Computed values

Calculations on an O atom (bonded to 2 In and 1 Zn; 3.32 Å from the defect) at interstitial H (charge +1; as a hydroxyl; nearest metals In at 2.6 Å, In at 2.6 Å, In at 2.9 Å, In at 3.4 Å and In at 3.5 Å) in amorphous In-Zn oxide (In:Zn = 2:1) with HSE06 on r²SCAN geometries (remark: such values missed their lab check; a learned potential made the glass) yield a C_Q(¹⁷O) of 3.98 MHz.

With LAK on r²SCAN geometries, we obtain for an O atom (bonded to 4 In; 3.54 Å from the defect) at interstitial H (charge -1; as a hydroxyl; nearest metals In at 2.6 Å, In at 2.6 Å, In at 2.9 Å, In at 3.2 Å and In at 3.5 Å) in amorphous In-Ga-O with In:Ga = 3:1 (remark: such values missed their lab check; a learned potential made the glass; metals trap two of the electrons, and in HSE06 such forms are almost never as stable as charge +1) a C_Q(¹⁷O) of -1.52 MHz.